## TiMo (space group Cmmm)
r²SCAN results
electronic DOS in a window of about ±0.2 eV centered on the Fermi energy: 1.125 states/eV per atom
mean magnitude of the group velocity on the Fermi surface: 4.563 10⁵ m/s

## NiSi (space group Pmmn)
PBE results
electronic DOS in a window of about ±0.2 eV centered on the Fermi energy: 0.294 states/eV per atom
mean magnitude of the group velocity on the Fermi surface: 5.593 10⁵ m/s

## PbSiSb2 (space group R3m), at 2 GPa
rVV10 results
electronic DOS in a window of about ±0.2 eV centered on the Fermi energy: 0.383 states/eV per atom

## Ag3Pd3Sn2 (space group Pm)
r²SCAN results
electronic DOS in a window of about ±0.2 eV centered on the Fermi energy: 0.329 states/eV per atom

## WN (space group P63/mmc)
r²SCAN results
electronic DOS in a window of about ±0.2 eV centered on the Fermi energy: 0.390 states/eV per atom
mean magnitude of the group velocity on the Fermi surface: 8.271 10⁵ m/s

## FeCo3 (space group Pmm2), +1% biaxial strain in the (001) plane, other dimensions held
rev-vdW-DF2 results
electronic DOS in a window of about ±0.2 eV centered on the Fermi energy: 1.159 states/eV per atom
mean magnitude of the group velocity on the Fermi surface: 2.184 10⁵ m/s
spin polarization near EF: -58.26 %
largest on-site spin moment: 2.401 μB
energy relative to the unstrained structure: 3.224 meV/atom
average in-plane stress (tensile positive): 4.483 GPa

## Au (space group Fm-3m)
r²SCAN results
electronic DOS in a window of about ±0.2 eV centered on the Fermi energy: 0.272 states/eV per atom
mean magnitude of the group velocity on the Fermi surface: 14.16 10⁵ m/s
polycrystalline shear modulus in the Voigt-Reuss-Hill approximation: 18.29 GPa
polycrystalline Young's modulus (Hill): 52.78 GPa
elastic stiffness constant C11: 169.1 GPa
elastic stiffness constant C12: 147.4 GPa
experimental value: shear modulus 28 GPa (fcc, polycrystal), Young's modulus 79 GPa (fcc, 293 K, annealed), C11 192.9 GPa (fcc, single crystal, 298 K, adiabatic), C12 161 GPa (single crystal, 298 K)

## NbWCN (space group Pmm2)
PBEsol results
electronic DOS in a window of about ±0.2 eV centered on the Fermi energy: 0.119 states/eV per atom

## TaSnS2Se2 (space group P3m1)
rev-vdW-DF2 results
electronic DOS in a window of about ±0.2 eV centered on the Fermi energy: 0.359 states/eV per atom

## In2GaP2Bi (space group P3m1), biaxial ε∥ = -1%, (0001) plane
MS2 results
electronic DOS in a window of about ±0.2 eV centered on the Fermi energy: 0.028 states/eV per atom

## W2CoNi (space group Pmmm), biaxial ε∥ = +2.25%, (001) plane
revTPSS results
electronic DOS in a window of about ±0.2 eV centered on the Fermi energy: 0.765 states/eV per atom
mean magnitude of the group velocity on the Fermi surface: 3.591 10⁵ m/s

## 1T-NiTe2 (space group P-3m1)
LDA results
electronic DOS in a window of about ±0.2 eV centered on the Fermi energy: 0.558 states/eV per atom

## Ba2BiNbO6 (space group P4/mmm), at 7.5 GPa
r²SCAN+D3(BJ)-ATM results
electronic DOS in a window of about ±0.2 eV centered on the Fermi energy: 0.130 states/eV per atom

## Nb4CN3 (space group Pmm2)
PBE results
electronic DOS in a window of about ±0.2 eV centered on the Fermi energy: 0.394 states/eV per atom

## TaVSe2S2, freestanding sheet, fixed TaSnSe2S2 cell
PBEsol results
electronic DOS in a window of about ±0.2 eV centered on the Fermi energy: 0.644 states/eV per atom
spin polarization near EF: 86.45 %
largest on-site spin moment: 1.686 μB

## Al3Ni2 (space group P4/mmm)
vdW-DF-cx results
electronic DOS in a window of about ±0.2 eV centered on the Fermi energy: 0.418 states/eV per atom

## Pt2NiGe2 (space group Amm2), at 2.5 GPa
r²SCAN results
electronic DOS in a window of about ±0.2 eV centered on the Fermi energy: 0.393 states/eV per atom

## Cu4Al3 (space group C2/m), biaxial ε∥ = -1%, (001) plane
LDA results
electronic DOS in a window of about ±0.2 eV centered on the Fermi energy: 0.250 states/eV per atom

## CoNi2Ge6 (space group Immm)
LDA results
electronic DOS in a window of about ±0.2 eV centered on the Fermi energy: 0.358 states/eV per atom

## NbSe2, freestanding sheet, +2% in-plane biaxial strain
PBE results
electronic DOS in a window of about ±0.2 eV centered on the Fermi energy: 0.957 states/eV per atom
energy relative to the unstrained structure: 9.965 meV/atom
avg. in-plane σ2D (tension > 0): 2.213 N/m

## InWO3 (space group Pm-3m)
PBE+rVV10L results
remark: doubtful
electronic DOS in a window of about ±0.2 eV centered on the Fermi energy: 0.242 states/eV per atom

## Cs2TlNiF6 (space group Fm-3m)
LDA results
electronic DOS in a window of about ±0.2 eV centered on the Fermi energy: 0.228 states/eV per atom
spin polarization near EF: 99.98 %
largest on-site spin moment: 0.883 μB

## Co2NiCu (space group Imm2)
vdW-DF-cx results
electronic DOS in a window of about ±0.2 eV centered on the Fermi energy: 1.105 states/eV per atom
mean magnitude of the group velocity on the Fermi surface: 2.529 10⁵ m/s
spin polarization near EF: -70.53 %
largest on-site spin moment: 1.578 μB

## Mg2CdWTe6 (space group Fm-3m)
LDA results
electronic DOS in a window of about ±0.2 eV centered on the Fermi energy: 1.012 states/eV per atom

## TaWC2 (space group P4/mmm)
PW91 results
electronic DOS in a window of about ±0.2 eV centered on the Fermi energy: 0.411 states/eV per atom
mean magnitude of the group velocity on the Fermi surface: 8.103 10⁵ m/s

## AlB2-type NbB2 (space group P6/mmm), -2% uniaxial strain along [0001]
LDA results
electronic DOS in a window of about ±0.2 eV centered on the Fermi energy: 0.318 states/eV per atom
mean magnitude of the group velocity on the Fermi surface: 8.435 10⁵ m/s

## Sn2GePb (space group Pmm2), +1.2% shear strain between [010] and [001]
r²SCAN results
electronic DOS in a window of about ±0.2 eV centered on the Fermi energy: 0.101 states/eV per atom

## ScTaMo2 (space group P2/m), +2% biaxial strain in the (001) plane, other dimensions held
LDA results
electronic DOS in a window of about ±0.2 eV centered on the Fermi energy: 1.049 states/eV per atom
mean magnitude of the group velocity on the Fermi surface: 3.866 10⁵ m/s

## NbSSe, freestanding sheet, uniaxially strained in-plane by +1.5%, normal to a shortest lattice vector
r²SCAN results
electronic DOS in a window of about ±0.2 eV centered on the Fermi energy: 0.933 states/eV per atom
energy relative to the unstrained structure: 2.118 meV/atom
σ2D (uniaxial, tensile positive): 1.311 N/m

## CaHgBi (space group P-62m)
PBE results
electronic DOS in a window of about ±0.2 eV centered on the Fermi energy: 0.350 states/eV per atom

## Ru5Pt3Ag2 (space group Cmmm), -1.5% uniaxial strain along [100]
PBE results
electronic DOS in a window of about ±0.2 eV centered on the Fermi energy: 1.465 states/eV per atom
spin polarization near EF: 0.44 %
largest on-site spin moment: 0.339 μB
energy relative to the unstrained structure: 2.367 meV/atom
uniaxial stress (+ tensile, − compressive): -3.271 GPa

## KSb2 (space group Fd-3m)
LDA+SOC results
remark: doubtful
electronic DOS in a window of about ±0.2 eV centered on the Fermi energy: 0.731 states/eV per atom